First-principles data

Compound	Space group	Theory	Remark	Result
VMoSSe3	P3m1	PBE	doubtful: it includes the strain energy of another functional's geometry	formation energy -0.73 eV atom⁻¹
SnGeN2	Ima2, no. 46	GLLB-SC	-	m_e* 0.29 m_e